First-principles data

Compound	Case	Functional	Se-N distance [Å]	Se-O distance [Å]	N-Se-O angle [degrees]
gaseous Se(NH2)(OtBu)⁺	doublet, cation of: amido(tert-butoxo)selenium	ωB97X-D3(BJ)	1.751	1.709	96